Calculated properties

PBE0@PBE predicts that a two-dimensional (2D) nanosheet of GaInSe2 (+2.25% biaxial strain in its plane) (remark: doubtful) has an ionization potential of 6.64 eV.

DFT-PBE predicts that a two-dimensional (2D) nanosheet of MnBr2 (+1.5% biaxial strain in its plane) has an ionization potential of 6.11 eV.

DFT (LDA) predicts that a two-dimensional (2D) nanosheet of WSSe (remark: doubtful) has an ionization potential of 6.05 eV.

r2SCAN+rVV10 gives a two-dimensional (2D) nanosheet of W2Se3Te (remark: doubtful) an ionization potential of 5.42 eV.

DFT-PBE gives a two-dimensional (2D) nanosheet of SnZrS4 (+1% uniaxial strain in its plane, at right angles to a shortest lattice vector) an ionization potential of 6.57 eV.

DFT-PBE predicts that a two-dimensional (2D) nanosheet of SnSO4 (+0.5% biaxial strain in its plane) has an ionization potential of 7.94 eV.

r2SCAN+rVV10 gives a two-dimensional (2D) nanosheet of Ge2SeTe (-1% uniaxial strain in its plane, at right angles to a shortest lattice vector) an ionization potential of 4.33 eV.

PBE+D3(BJ) gives a two-dimensional (2D) nanosheet of SnGeSeTe (+0.8% uniaxial strain in its plane, at right angles to a shortest lattice vector) (remark: doubtful) an ionization potential of 4.29 eV.

DFT-r2SCAN gives a two-dimensional (2D) nanosheet of CdCl2 an ionization potential of 8.39 eV.

optB88-vdW predicts that a two-dimensional (2D) nanosheet of InS has an ionization potential of 6.55 eV.

DFT-PBE gives a two-dimensional (2D) nanosheet of WSTe (remark: doubtful) an ionization potential of 4.29 eV.

DFT-PBEsol predicts that a two-dimensional (2D) nanosheet of ZrSe3 has an ionization potential of 5.20 eV.

DFT-r2SCAN predicts that a sheet of HfZrSn2S8 has an ionization potential of 6.96 eV.

DFT-PBEsol gives a two-dimensional (2D) nanosheet of PbO an ionization potential of 4.82 eV.

DFT-HSE06 predicts that a two-dimensional (2D) nanosheet of MoW2S6 (+1% biaxial strain in its plane) has an ionization potential of 6.21 eV.

HSE06@PBE predicts that a two-dimensional (2D) nanosheet of Ge2SSe has an ionization potential of 4.91 eV.

DFT-PBEsol predicts that a sheet of ScAsSe2Te (remark: doubtful) has an ionization potential of 6.26 eV.

DFT (LDA) predicts that a two-dimensional (2D) nanosheet of BiSbSe3 (-1% biaxial strain in its plane) (remark: doubtful) has an ionization potential of 5.61 eV.

rVV10 predicts that a two-dimensional (2D) nanosheet of WS2 (+1.5% biaxial strain in its plane) has an ionization potential of 5.75 eV.

HSE06@PBE predicts that a two-dimensional (2D) nanosheet of WSe2 has an ionization potential of 5.27 eV.

DFT-PBEsol predicts that a two-dimensional (2D) nanosheet of GeSb2Se2Te2 (+3.6% biaxial strain in its plane) (remark: doubtful) has an ionization potential of 4.56 eV.

HSE06@PBE gives a two-dimensional (2D) nanosheet of Sn3S4Se2 (+1.5% uniaxial strain in its plane, at right angles to a shortest lattice vector) an ionization potential of 6.60 eV.

DFT (LDA) gives a two-dimensional (2D) nanosheet of Al2TeSe an ionization potential of 5.42 eV.

DFT-r2SCAN gives a two-dimensional (2D) nanosheet of PtS2 an ionization potential of 6.66 eV.